## ordered Mg0.5Hg0.5SiP2 (I-4, tetragonal), temperature: 900, phases: crystal
r2SCAN meta-GGA results
V_cryst (AIMD, 900 K): 21.41 Å³/atom